ZnPt2RhO6 [Cmmm, orthorhombic], O-site N (NO) (4-fold site), site fraction 1/18
functional: PBEsol
density of states within about 0.4 eV of the Fermi energy: 0.331 states/eV per atom
spin polarization near the Fermi level: -20.30 %
total magnetization of the cell: 2.219 μB
maximum site-projected spin moment: 0.353 μB

Mg2Y3 [P4/mmm], neutral Y interstitial, 40-atom cell
functional: r²SCAN
density of states within about 0.4 eV of the Fermi energy: 1.096 states/eV per atom

Ga3InAs3Sb [R3m, rhombohedral], neutral Sb vacancy (VSb), periodic cell with 32 atoms
functional: r2SCAN+D3(BJ)-ATM
density of states within about 0.4 eV of the Fermi energy: 0.116 states/eV per atom

Hf2Be17 [R-3m, rhombohedral]
functional: HSE12s+SOC
density of states within about 0.4 eV of the Fermi energy: 0.136 states/eV per atom

Hf8C3N2 [C2/m], Se substituting for C (site 2 of 2), 1 in 6
functional: r²SCAN
density of states within about 0.4 eV of the Fermi energy: 0.434 states/eV per atom

Zr3N [R-3c, rhombohedral], neutral Zr vacancy (VZr), periodic cell with 32 atoms
functional: HSE06
density of states within about 0.4 eV of the Fermi energy: 0.592 states/eV per atom

Ni4Y2Ge3Si [P-4m2, tetragonal]
functional: HSE06
density of states within about 0.4 eV of the Fermi energy: 0.396 states/eV per atom

ZrHfSeTe3 [Cm, monoclinic], Te-site Sb (SbTe) (site 2 of 3), site fraction 1/18
functional: HSEsol
density of states within about 0.4 eV of the Fermi energy: 0.144 states/eV per atom

Ni2HfSi2 [I4/mmm, tetragonal]
functional: PBEsol
density of states within about 0.4 eV of the Fermi energy: 0.557 states/eV per atom

Sn2VTiS8 [C2/m, monoclinic], neutral native Sn interstitial (Sn_i), periodic cell with 24 atoms
functional: PBEsol
density of states within about 0.4 eV of the Fermi energy: 0.389 states/eV per atom
spin polarization near the Fermi level: 26.10 %
total magnetization of the cell: 3.028 μB
maximum site-projected spin moment: 1.066 μB

Al4Cu4WTa3 [Cm, monoclinic], Ta-site Zr (ZrTa) (next to 5 Al, 7 Cu, 3 Ta and 1 W), doped with 16.7% zirconium
functional: optB88-vdW
remark: doubtful: the average over energy may be far from the value at the Fermi level itself, and can even change the other way
density of states within about 0.4 eV of the Fermi energy: 0.530 states/eV per atom

Y5AgIn4 [P4/mmm], Ge substituting for In (14-fold site), 1 in 16
functional: r²SCAN
density of states within about 0.4 eV of the Fermi energy: 0.620 states/eV per atom

rhombohedral perovskite CoLaO3, neutral Li interstitial (Li_i), periodic cell with 40 atoms
functional: PBEsol
density of states within about 0.4 eV of the Fermi energy: 0.569 states/eV per atom
spin polarization near the Fermi level: -1.19 %
total magnetization of the cell: 1.034 μB
maximum site-projected spin moment: 0.245 μB

InCu7 [Fm-3m, cubic], neutral In vacancy (VIn), periodic cell with 32 atoms
functional: r²SCAN
density of states within about 0.4 eV of the Fermi energy: 0.285 states/eV per atom

1T-NbSe2, Nb-site Sb (SbNb), site fraction 1/9
functional: r2SCAN+D3(BJ)
density of states within about 0.4 eV of the Fermi energy: 0.452 states/eV per atom

Sr4MoAlO8 [Cmmm]
functional: WC
density of states within about 0.4 eV of the Fermi energy: 0.305 states/eV per atom
spin polarization near the Fermi level: 64.97 %

Fe6SiGe2 [P31m, trigonal], neutral Fe vacancy (VFe) (13-fold site), periodic cell with 27 atoms
functional: r2SCAN+rVV10
density of states within about 0.4 eV of the Fermi energy: 0.499 states/eV per atom
spin polarization near the Fermi level: -57.53 %
total magnetization of the cell: 37.13 μB
maximum site-projected spin moment: 2.746 μB

Rh3Ir3Mo2 [P-6m2, hexagonal]
functional: rev-vdW-DF2
density of states within about 0.4 eV of the Fermi energy: 0.722 states/eV per atom

Nb2Mo6CN7 [P3m1], P substituting for N (site 6 of 7), 3.57% P
functional: PBEsol
remark: doubtful: the cells may differ in a second way, such as a distortion that only some of them made, so their differences needn't come from the stated change
density of states within about 0.4 eV of the Fermi energy: 0.324 states/eV per atom

tetragonal AlPt3 [P4/mbm, tetragonal], Al-site In (InAl), site fraction 1/8
functional: PBEsol
density of states within about 0.4 eV of the Fermi energy: 0.569 states/eV per atom

Sn2Ru [I4/mcm, tetragonal], Ru-site Au (AuRu), site fraction 1/8
functional: mBEEF
density of states within about 0.4 eV of the Fermi energy: 0.523 states/eV per atom

Zn4PdY [F-43m, cubic], Y-site Ta (TaY), site fraction 1/4
functional: r2SCAN+SOC
density of states within about 0.4 eV of the Fermi energy: 0.398 states/eV per atom

Ti3S4Se2 [P3m1, trigonal], neutral S vacancy (VS) (site 1 of 4), periodic cell with 36 atoms
functional: LDA
density of states within about 0.4 eV of the Fermi energy: 0.471 states/eV per atom

V3SrBa2O9 [P-3m1, trigonal]
functional: SCAN+rVV10
density of states within about 0.4 eV of the Fermi energy: 0.348 states/eV per atom
spin polarization near the Fermi level: 89.15 %
maximum site-projected spin moment: 1.050 μB

Cd6MgMnS4Se4 [P2/m]
functional: PBEsol
density of states within about 0.4 eV of the Fermi energy: 0.126 states/eV per atom
spin polarization near the Fermi level: 59.55 %
maximum site-projected spin moment: 4.129 μB
excess enthalpy over a mechanical mixture of R-3m Cd3MnS2Se2 and R-3m Cd3MgS2Se2: -1.754 meV atom⁻¹

La4Ag3Cu [P4/mmm], Zn substituting for Ag (8-fold site), 1 in 12
functional: PBEsol
density of states within about 0.4 eV of the Fermi energy: 1.058 states/eV per atom

Y2NiZn7 [P-4m2], neutral Ni-on-Zn antisite (site 1 of 5), 30-atom cell
functional: TM
density of states within about 0.4 eV of the Fermi energy: 0.597 states/eV per atom

ZrHf3CN2 [R3m, rhombohedral], N-site Cl (ClN) (next to 6 Hf), site fraction 1/8
functional: optB88-vdW
density of states within about 0.4 eV of the Fermi energy: 0.418 states/eV per atom

V4Ru8GaSi3 [Pmmm]
functional: r²SCAN
density of states within about 0.4 eV of the Fermi energy: 0.506 states/eV per atom
spin polarization near the Fermi level: 52.19 %
maximum site-projected spin moment: 1.002 μB
excess enthalpy over a mechanical mixture of P42/mmc VRu2Ga and P42/mmc VRu2Si: -3.429 meV atom⁻¹

Ta3W2Mo [Pm]
functional: r2SCAN+D3(BJ)+SOC
density of states within about 0.4 eV of the Fermi energy: 0.734 states/eV per atom

AgYLaMg [P4mm, tetragonal], Mg-site Zn (ZnMg), site fraction 1/8
functional: r²SCAN
density of states within about 0.4 eV of the Fermi energy: 0.919 states/eV per atom

Ni3Co13 [Amm2, orthorhombic], neutral Ni vacancy (VNi) (next to 9 Co and 3 Ni), periodic cell with 32 atoms
functional: r2SCAN+rVV10
density of states within about 0.4 eV of the Fermi energy: 0.814 states/eV per atom
spin polarization near the Fermi level: -68.06 %
total magnetization of the cell: 50.43 μB
maximum site-projected spin moment: 1.946 μB